[r²SCAN] amorphous In-Ga-Zn-O (In:Ga:Zn = 5:1:6), O atom (bonded to 2 In and 1 Zn; to 2 In and 2 Zn without the defect; 2.94 Å from the defect) at interstitial H (charge -1; as H on metal; nearest metals Zn at 1.6 Å, Zn at 1.7 Å, In at 2.7 Å, In at 3.4 Å and Ga at 3.6 Å) (remark: not checked against measurements; a learned potential made the glass; usually not the lowest form at this charge; includes a lasting rearrangement of the glass; without the cell's charged background, about 0.2 eV higher per unit of positive charge; with the core hole its sign may differ): initial-state O 1s core-level shift (CLS) from the mean O binding energy in the defect-free film = 0.11 eV, O 1s binding energy shift in the initial-state approximation, relative to the same atom without the defect = -0.17 eV
[r²SCAN] amorphous In-Ga-Zn-O (In:Ga:Zn = 4:1:1), O atom (bonded to 2 In and 2 Ga; 3.69 Å from the defect) at an O vacancy (charge +2; the missing O was bonded to 3 In and 1 Zn; nearest metals Zn at 2.1 Å, In at 2.4 Å, In at 2.7 Å, In at 2.8 Å and Ga at 3.2 Å) (remark: not checked against measurements; a learned potential made the glass; includes a lasting rearrangement of the glass; without the cell's charged background, about 0.2 eV higher per unit of positive charge; with the core hole its sign may differ): initial-state O 1s core-level shift (CLS) from the mean O binding energy in the defect-free film = 0.07 eV, O 1s binding energy shift in the initial-state approximation, relative to the same atom without the defect = 0.05 eV
[r²SCAN] low-density amorphous InGaZnO₄ (4.75 g/cm³), O atom (bonded to 2 Ga and 2 Zn; 2.82 Å from the defect) at an O vacancy holding one H (charge -1; as H on metal; the missing O was bonded to 1 In, 1 Ga and 1 Zn; nearest metals In at 2.0 Å, Zn at 2.0 Å, Ga at 2.0 Å, Ga at 3.0 Å and Zn at 3.7 Å) (remark: not checked against measurements; a learned potential made the glass; it may ionize in a larger cell; metals trap two of the electrons, and in HSE06 such forms are almost never as stable as charge +1; without the cell's charged background, about 0.2 eV higher per unit of positive charge; with the core hole its sign may differ): initial-state O 1s core-level shift (CLS) from the mean O binding energy in the defect-free film = 0.06 eV, O 1s binding energy shift in the initial-state approximation, relative to the same atom without the defect = -0.01 eV
[r²SCAN] amorphous Ga-Zn oxide (Ga:Zn = 1:1), O atom (bonded to 1 Ga and 3 Zn; 3.55 Å from the defect) at interstitial H (charge -1; as H on metal; nearest metals Zn at 1.7 Å, Zn at 1.9 Å, Zn at 2.3 Å, Zn at 2.8 Å and Zn at 3.0 Å) (remark: not checked against measurements; a learned potential made the glass; usually not the lowest form at this charge; includes a lasting rearrangement of the glass; without the cell's charged background, about 0.2 eV higher per unit of positive charge; with the core hole its sign may differ): initial-state O 1s core-level shift (CLS) from the mean O binding energy in the defect-free film = 0.32 eV, O 1s binding energy shift in the initial-state approximation, relative to the same atom without the defect = 0.04 eV
[r²SCAN] amorphous In-Ga-Zn oxide (In:Ga:Zn = 3:1:2), O atom (bonded to 3 In and 1 Zn; 2.62 Å from the defect) at an O vacancy (charge +2; the missing O was bonded to 2 In and 2 Zn; nearest metals Zn at 2.1 Å, In at 2.4 Å, In at 2.5 Å, Zn at 2.5 Å and In at 3.2 Å) (remark: not checked against measurements; a learned potential made the glass; without the cell's charged background, about 0.2 eV higher per unit of positive charge; with the core hole its sign may differ): initial-state O 1s core-level shift (CLS) from the mean O binding energy in the defect-free film = 0.71 eV, O 1s binding energy shift in the initial-state approximation, relative to the same atom without the defect = 0.60 eV
[r²SCAN] amorphous In-Ga-Zn oxide (In:Ga:Zn = 2:3:1), O atom (bonded to 1 In and 3 Ga; 3.71 Å from the defect) at interstitial H (charge -1; as H on metal; nearest metals Zn at 1.6 Å, Ga at 2.6 Å, Ga at 2.7 Å, Ga at 3.1 Å and Ga at 3.1 Å) (remark: not checked against measurements; a learned potential made the glass; usually not the lowest form at this charge; without the cell's charged background, about 0.2 eV higher per unit of positive charge; with the core hole its sign may differ): initial-state O 1s core-level shift (CLS) from the mean O binding energy in the defect-free film = 0.43 eV, O 1s binding energy shift in the initial-state approximation, relative to the same atom without the defect = -0.20 eV
[r²SCAN] amorphous In-Ga-Zn-O (In:Ga:Zn = 1:3:2), O atom (bonded to 1 In, 2 Ga and 1 Zn; 3.47 Å from the defect) at interstitial H (charge -1; as a hydroxyl; nearest metals Ga at 2.4 Å, Ga at 2.5 Å, Ga at 2.5 Å, Ga at 2.7 Å and In at 3.3 Å) (remark: not checked against measurements; a learned potential made the glass; it may ionize in a larger cell; metals trap two of the electrons, and in HSE06 such forms are almost never as stable as charge +1; without the cell's charged background, about 0.2 eV higher per unit of positive charge; with the core hole its sign may differ): initial-state O 1s core-level shift (CLS) from the mean O binding energy in the defect-free film = 0.25 eV, O 1s binding energy shift in the initial-state approximation, relative to the same atom without the defect = 0.06 eV
[r²SCAN] amorphous In-Ga-Zn-O (In:Ga:Zn = 2:1:3), O atom (bonded to 2 In, 1 Ga and 1 Zn; 3.07 Å from the defect) at an O vacancy holding two H (charge 0; as two H on metals; the missing O was bonded to 1 In, 1 Ga and 2 Zn; nearest metals Ga at 1.9 Å, Zn at 2.1 Å, Zn at 2.1 Å, In at 2.4 Å and Zn at 3.3 Å) (remark: not checked against measurements; a learned potential made the glass; with the core hole its sign may differ): initial-state O 1s core-level shift (CLS) from the mean O binding energy in the defect-free film = 0.81 eV, O 1s binding energy shift in the initial-state approximation, relative to the same atom without the defect = 0.03 eV
[r²SCAN] a-InZnO (In:Zn = 1:3), O atom (bonded to 2 In and 1 Zn; 3.83 Å from the defect) at interstitial H (charge -1; as a hydroxyl; nearest metals Zn at 2.0 Å, Zn at 2.2 Å, Zn at 2.6 Å, In at 2.6 Å and Zn at 2.7 Å) (remark: not checked against measurements; a learned potential made the glass; it may ionize in a larger cell; metals trap two of the electrons, and in HSE06 such forms are almost never as stable as charge +1; without the cell's charged background, about 0.2 eV higher per unit of positive charge; with the core hole its sign may differ): initial-state O 1s core-level shift (CLS) from the mean O binding energy in the defect-free film = -0.16 eV, O 1s binding energy shift in the initial-state approximation, relative to the same atom without the defect = 0.06 eV
[r²SCAN] amorphous In-Ga-Zn-O (In:Ga:Zn = 4:2:3), O atom (bonded to 1 Ga and 1 Zn; to 1 Ga and 2 Zn without the defect; 3.37 Å from the defect) at an O vacancy (charge 0; the missing O was bonded to 2 In and 2 Zn; nearest metals In at 2.1 Å, Zn at 2.1 Å, Zn at 2.6 Å, In at 3.2 Å and In at 3.5 Å) (remark: not checked against measurements; a learned potential made the glass; it may ionize in a larger cell; includes a lasting rearrangement of the glass; with the core hole its sign may differ): initial-state O 1s core-level shift (CLS) from the mean O binding energy in the defect-free film = -1.09 eV, O 1s binding energy shift in the initial-state approximation, relative to the same atom without the defect = -0.70 eV
[r²SCAN] amorphous In-Ga-Zn-O (In:Ga:Zn = 2:1:1), O atom (bonded to 4 In; 2.63 Å from the defect) at an O vacancy (charge 0; the missing O was bonded to 3 In; nearest metals In at 1.7 Å, In at 1.9 Å, In at 2.3 Å, In at 3.1 Å and Ga at 3.3 Å) (remark: not checked against measurements; a learned potential made the glass; with the core hole its sign may differ): initial-state O 1s core-level shift (CLS) from the mean O binding energy in the defect-free film = 0.57 eV, O 1s binding energy shift in the initial-state approximation, relative to the same atom without the defect = 0.27 eV
[r²SCAN] amorphous Ga₂O₃, O atom (bonded to 3 Ga; 3.26 Å from the defect) at interstitial H (charge +1; as a hydroxyl; nearest metals Ga at 2.4 Å, Ga at 2.4 Å, Ga at 2.7 Å, Ga at 2.7 Å and Ga at 2.7 Å) (remark: not checked against measurements; a learned potential made the glass; without the cell's charged background, about 0.2 eV higher per unit of positive charge; with the core hole its sign may differ): initial-state O 1s core-level shift (CLS) from the mean O binding energy in the defect-free film = 0.87 eV, O 1s binding energy shift in the initial-state approximation, relative to the same atom without the defect = -0.03 eV
[r²SCAN] amorphous In-Ga-Zn-O (In:Ga:Zn = 5:1:3), O atom (bonded to 2 In and 1 Ga; 3.47 Å from the defect) at an O vacancy (charge 0; the missing O was bonded to 2 In, 1 Ga and 1 Zn; nearest metals In at 1.6 Å, In at 2.0 Å, Zn at 2.5 Å, Ga at 2.8 Å and Zn at 3.6 Å) (remark: not checked against measurements; a learned potential made the glass; with the core hole its sign may differ): initial-state O 1s core-level shift (CLS) from the mean O binding energy in the defect-free film = 0.16 eV, O 1s binding energy shift in the initial-state approximation, relative to the same atom without the defect = -0.06 eV
[r²SCAN] a-InZnO (In:Zn = 1:1), O atom (bonded to 2 In and 2 Zn; 2.25 Å from the defect) at an O vacancy holding two H (charge +2; as one H on metal and a hydroxyl; the missing O was bonded to 4 In; nearest metals In at 1.9 Å, In at 2.2 Å, In at 2.3 Å, In at 2.3 Å and Zn at 3.5 Å) (remark: not checked against measurements; a learned potential made the glass; without the cell's charged background, about 0.2 eV higher per unit of positive charge; with the core hole its sign may differ): initial-state O 1s core-level shift (CLS) from the mean O binding energy in the defect-free film = 0.09 eV, O 1s binding energy shift in the initial-state approximation, relative to the same atom without the defect = -0.14 eV
[r²SCAN] amorphous In-Ga-Zn-O (In:Ga:Zn = 2:2:1), O atom (bonded to 1 In and 2 Ga; 3.50 Å from the defect) at interstitial H (charge +1; as a hydroxyl; nearest metals Ga at 2.3 Å, Zn at 2.6 Å, Ga at 2.9 Å, In at 3.1 Å and Ga at 3.2 Å) (remark: not checked against measurements; a learned potential made the glass; includes a lasting rearrangement of the glass; without the cell's charged background, about 0.2 eV higher per unit of positive charge; with the core hole its sign may differ): initial-state O 1s core-level shift (CLS) from the mean O binding energy in the defect-free film = 0.54 eV, O 1s binding energy shift in the initial-state approximation, relative to the same atom without the defect = 0.37 eV
[r²SCAN] a-InGaO (In:Ga = 1:5), O atom (bonded to 3 Ga; 2.60 Å from the defect) at an O vacancy holding one H (charge -1; as H on metal; the missing O was bonded to 3 Ga; nearest metals Ga at 1.9 Å, Ga at 2.0 Å, Ga at 2.6 Å, Ga at 3.2 Å and Ga at 3.4 Å) (remark: not checked against measurements; a learned potential made the glass; metals trap two of the electrons, and in HSE06 such forms are almost never as stable as charge +1; without the cell's charged background, about 0.2 eV higher per unit of positive charge; with the core hole its sign may differ): initial-state O 1s core-level shift (CLS) from the mean O binding energy in the defect-free film = -0.46 eV, O 1s binding energy shift in the initial-state approximation, relative to the same atom without the defect = -0.20 eV
[r²SCAN] amorphous In-Ga-Zn-O (In:Ga:Zn = 1:1:2), O atom (bonded to 2 In, 1 Ga and 1 Zn; 3.23 Å from the defect) at interstitial H (charge +1; as a hydroxyl; nearest metals Ga at 2.4 Å, Zn at 2.6 Å, Zn at 2.8 Å, Ga at 2.8 Å and In at 3.0 Å) (remark: not checked against measurements; a learned potential made the glass; without the cell's charged background, about 0.2 eV higher per unit of positive charge; with the core hole its sign may differ): initial-state O 1s core-level shift (CLS) from the mean O binding energy in the defect-free film = -0.04 eV, O 1s binding energy shift in the initial-state approximation, relative to the same atom without the defect = 0.24 eV
[r²SCAN] a-InZnO (In:Zn = 1:2), O atom (bonded to 1 In and 3 Zn; 3.57 Å from the defect) at interstitial H (charge -1; as H on metal; nearest metals Zn at 1.6 Å, Zn at 1.8 Å, Zn at 2.3 Å, Zn at 3.1 Å and In at 3.3 Å) (remark: not checked against measurements; a learned potential made the glass; usually not the lowest form at this charge; includes a lasting rearrangement of the glass; without the cell's charged background, about 0.2 eV higher per unit of positive charge; with the core hole its sign may differ): initial-state O 1s core-level shift (CLS) from the mean O binding energy in the defect-free film = -0.30 eV, O 1s binding energy shift in the initial-state approximation, relative to the same atom without the defect = -0.13 eV
[r²SCAN] amorphous In-Ga-Zn oxide (In:Ga:Zn = 3:1:1), O atom (of a hydroxyl; neighbours In at 2.25 Å (which has 6 O), In at 2.37 Å (6 O); H at 0.968 Å; 0.97 Å from the defect) at interstitial H (charge -1; as a hydroxyl; nearest metals In at 2.7 Å, In at 2.7 Å, In at 3.0 Å, In at 3.3 Å and In at 3.5 Å) (remark: not checked against measurements; a learned potential made the glass; it may ionize in a larger cell; metals trap two of the electrons, and in HSE06 such forms are almost never as stable as charge +1; without the cell's charged background, about 0.2 eV higher per unit of positive charge; with the core hole its sign may differ): initial-state O 1s core-level shift (CLS) from the mean O binding energy in the defect-free film = 0.39 eV, O 1s binding energy shift in the initial-state approximation, relative to the same atom without the defect = 0.84 eV
[r²SCAN] amorphous In-Ga-Zn-O (In:Ga:Zn = 10:1:1), O atom (bonded to 2 In and 1 Ga; 2.96 Å from the defect) at an O vacancy holding one H (charge -1; as H on metal; the missing O was bonded to 2 In and 1 Ga; nearest metals Ga at 2.0 Å, In at 2.7 Å, In at 3.0 Å, In at 3.1 Å and In at 3.4 Å) (remark: not checked against measurements; a learned potential made the glass; it may ionize in a larger cell; metals trap two of the electrons, and in HSE06 such forms are almost never as stable as charge +1; includes a lasting rearrangement of the glass; without the cell's charged background, about 0.2 eV higher per unit of positive charge; with the core hole its sign may differ): initial-state O 1s core-level shift (CLS) from the mean O binding energy in the defect-free film = 0.01 eV, O 1s binding energy shift in the initial-state approximation, relative to the same atom without the defect = 0.12 eV
[r²SCAN] a-InZnO (In:Zn = 2:1), O atom (bonded to 2 In and 1 Zn; 2.90 Å from the defect) at an O vacancy holding one H (charge +1; as H on metal; the missing O was bonded to 4 In; nearest metals In at 2.1 Å, In at 2.2 Å, In at 2.6 Å, In at 3.0 Å and In at 3.5 Å) (remark: not checked against measurements; a learned potential made the glass; without the cell's charged background, about 0.2 eV higher per unit of positive charge; with the core hole its sign may differ): initial-state O 1s core-level shift (CLS) from the mean O binding energy in the defect-free film = -0.23 eV, O 1s binding energy shift in the initial-state approximation, relative to the same atom without the defect = 0.23 eV
[r²SCAN] amorphous In-Ga-Zn oxide (In:Ga:Zn = 1:2:1), O atom (bonded to 2 In and 1 Ga; 2.40 Å from the defect) at an O vacancy holding one H (charge -1; as H on metal; the missing O was bonded to 1 In, 2 Ga and 1 Zn; nearest metals Ga at 1.8 Å, In at 2.0 Å, In at 2.2 Å, Zn at 2.5 Å and In at 3.2 Å) (remark: not checked against measurements; a learned potential made the glass; the structure isn't a minimum in HSE06; metals trap two of the electrons, and in HSE06 such forms are almost never as stable as charge +1; without the cell's charged background, about 0.2 eV higher per unit of positive charge; with the core hole its sign may differ): initial-state O 1s core-level shift (CLS) from the mean O binding energy in the defect-free film = -0.65 eV, O 1s binding energy shift in the initial-state approximation, relative to the same atom without the defect = -0.27 eV
[r²SCAN] a-GaZnO (Ga:Zn = 2:1), O atom (bonded to 3 Ga; 2.94 Å from the defect) at interstitial H (charge -1; as a hydroxyl; nearest metals Ga at 2.4 Å, Zn at 2.4 Å, Ga at 2.7 Å, Ga at 2.9 Å and Ga at 2.9 Å) (remark: not checked against measurements; a learned potential made the glass; metals trap two of the electrons, and in HSE06 such forms are almost never as stable as charge +1; includes a lasting rearrangement of the glass; without the cell's charged background, about 0.2 eV higher per unit of positive charge; with the core hole its sign may differ): initial-state O 1s core-level shift (CLS) from the mean O binding energy in the defect-free film = 0.00 eV, O 1s binding energy shift in the initial-state approximation, relative to the same atom without the defect = -0.57 eV
[r²SCAN] amorphous In-Ga oxide (In:Ga = 1:1), O atom (bonded to 4 In; 2.69 Å from the defect) at an O vacancy holding two H (charge 0; as two H on metals; the missing O was bonded to 2 In and 1 Ga; nearest metals Ga at 1.9 Å, In at 2.1 Å, In at 2.2 Å, Ga at 3.6 Å and In at 3.7 Å) (remark: not checked against measurements; a learned potential made the glass; with the core hole its sign may differ): initial-state O 1s core-level shift (CLS) from the mean O binding energy in the defect-free film = 0.28 eV, O 1s binding energy shift in the initial-state approximation, relative to the same atom without the defect = 0.14 eV
[r²SCAN] amorphous In-Ga-Zn-O (In:Ga:Zn = 1:1:4), O atom (bonded to 3 In and 1 Zn; 3.59 Å from the defect) at interstitial H (charge +1; as a hydroxyl; nearest metals Zn at 2.4 Å, Zn at 2.4 Å, Zn at 2.5 Å, Zn at 2.7 Å and Zn at 2.8 Å) (remark: not checked against measurements; a learned potential made the glass; without the cell's charged background, about 0.2 eV higher per unit of positive charge; with the core hole its sign may differ): initial-state O 1s core-level shift (CLS) from the mean O binding energy in the defect-free film = 0.41 eV, O 1s binding energy shift in the initial-state approximation, relative to the same atom without the defect = 0.21 eV
[r²SCAN] a-GaZnO (Ga:Zn = 5:1), O atom (bonded to 2 Ga and 1 Zn; 2.82 Å from the defect) at an O vacancy (charge 0; the missing O was bonded to 3 Ga; nearest metals Ga at 1.5 Å, Ga at 1.9 Å, Ga at 2.5 Å, Ga at 3.1 Å and Ga at 3.5 Å) (remark: not checked against measurements; a learned potential made the glass; with the core hole its sign may differ): initial-state O 1s core-level shift (CLS) from the mean O binding energy in the defect-free film = -0.19 eV, O 1s binding energy shift in the initial-state approximation, relative to the same atom without the defect = -0.08 eV
[r²SCAN] amorphous In-Ga-Zn-O (In:Ga:Zn = 3:2:1), O atom (bonded to 1 In and 2 Ga; 2.60 Å from the defect) at interstitial H (charge -1; as a hydroxyl; nearest metals Zn at 2.3 Å, In at 2.5 Å, Ga at 2.6 Å, In at 2.8 Å and In at 3.4 Å) (remark: not checked against measurements; a learned potential made the glass; it may ionize in a larger cell; metals trap two of the electrons, and in HSE06 such forms are almost never as stable as charge +1; without the cell's charged background, about 0.2 eV higher per unit of positive charge; with the core hole its sign may differ): initial-state O 1s core-level shift (CLS) from the mean O binding energy in the defect-free film = 0.33 eV, O 1s binding energy shift in the initial-state approximation, relative to the same atom without the defect = -0.13 eV
[r²SCAN] amorphous In-Ga-Zn-O (In:Ga:Zn = 1:3:6), O atom (bonded to 1 Ga and 2 Zn; 3.87 Å from the defect) at interstitial H (charge +1; as a hydroxyl; nearest metals Ga at 2.4 Å, Zn at 2.4 Å, Zn at 2.6 Å, Ga at 3.2 Å and Zn at 3.4 Å) (remark: not checked against measurements; a learned potential made the glass; without the cell's charged background, about 0.2 eV higher per unit of positive charge; with the core hole its sign may differ): initial-state O 1s core-level shift (CLS) from the mean O binding energy in the defect-free film = -0.08 eV, O 1s binding energy shift in the initial-state approximation, relative to the same atom without the defect = 0.01 eV